{"compound": "bare Ru(0001) surface relative to amorphous HfO2 with 6.7 OH nm⁻²", "system": "initial uptake of (cyclopentadienyl)trimethoxohafnium after the inhibitor bis(dimethylamino)dimethylsilane (100 Pa; a full layer wherever it stays), precursor at 10 Pa", "method": "transition-state theory on optB88-vdW//r2SCAN+rVV10 (no better than guessing on published processes)", "remark": "r2SCAN+rVV10 missed its lab check on sticking probabilities; first steps on ideal surfaces, not a film's selectivity; one patch of a glass that a learned potential made; this approach missed its lab check on selectivity; uptake on HfO2 is rough; uptake on Ru(0001) may be too high", "orders of magnitude by which uptake on Ru(0001) is faster than on HfO2 at 150 °C": -2.6, "orders of magnitude by which uptake on Ru(0001) is faster than on HfO2 at 250 °C": -1.9, "orders of magnitude by which uptake on Ru(0001) is faster than on HfO2 at 350 °C": -1.3}